- YOI/arsenene van der Waals heterostructure: r²SCAN+rVV10 with HSE06 band edges (remark: this method failed a lab check: barrier for holes) VBM of arsenene relative to YOI 1.21 eV
- MoSe₂/TiNBr van der Waals heterostructure: r²SCAN+rVV10 with HSE06 band edges (remark: unreliable, as it has next to no gap; this method failed a lab check: barrier for holes) VBM of TiNBr relative to MoSe₂ -1.34 eV
- InOBr/phosphorene van der Waals heterostructure: r²SCAN+rVV10 with HSE06 band edges (remark: this method failed a lab check: barrier for holes) VBM of phosphorene relative to InOBr 2.56 eV
- ZrS₂/MoTeSe van der Waals heterostructure: r²SCAN+rVV10 with HSE06 band edges (remark: this method failed a lab check: barrier for holes) VBM of MoTeSe relative to ZrS₂ 1.13 eV
- In2Se3-oct/MoS₂ van der Waals heterostructure: r²SCAN+rVV10 with HSE06 band edges (remark: this method failed a lab check: barrier for holes) VBM of MoS₂ relative to In₂Se₃-oct 0.567 eV
- MoTe2 on PtSTe: r²SCAN+rVV10 with HSE06 band edges (remark: this method failed a lab check: barrier for holes) VBM of PtSTe relative to MoTe₂ 0.0988 eV
- BiOI/BiOBr van der Waals heterostructure: r²SCAN+rVV10 with HSE06 band edges (remark: this method failed a lab check: barrier for holes) VBM of BiOBr relative to BiOI -1.15 eV
- Mo0.25W0.75Se2 on PtTeSe: r²SCAN+rVV10 with HSE06 band edges (remark: this method failed a lab check: barrier for holes) VBM of PtTeSe relative to Mo₀.₂₅W₀.₇₅Se₂ -0.258 eV